Computed values

With r2SCAN, we obtain for Fe69B26W5 metallic glass (remark: a learned potential made the glass) a density d of 8.14 g/cc.